Simulation summary

The C–vacancy complex (C_{N}–V_{B}) in zinc-blende boron nitride (charge 0, spin 1, about C3v symmetry, nucleus: N with 4 B at 1.56 to 1.58 Å, 2.47 Å from the atom with the most spin, mean of 3 alike) was studied in r²SCAN on HSE06 geometries, where its quadrupole coupling eQVzz/h of ¹⁴N equals 0.24 MHz and its net spin on the atom (in its Voronoi cell) equals 0.036 electrons.